Computed values

| Crystal | Symmetry | System | Theory | Specific surface energy [J m⁻²] |
|---|---|---|---|---|
| Y8RuCu2 | C2/m | (1 0 0) surface plane, 8.1 Å film | r2SCAN+D3(BJ)-ATM | 1.37 |
| RbNa2H3 | Immm | (0 1 0) surface plane, 9.5 Å film | MACE-MPA-0 (machine-learned potential) | 0.26 |